Compound	Symmetry	System	Functional	Calculated HOMO-LUMO gap [eV]
Ti4AlN3	P63/mmc	Pb substituting for Al, 12.5% Pb	optPBE-vdW	0.000